First-principles data

CuScOS [#129]
functional: DFT-PBEsol
static dielectric constant ε_0: 40.0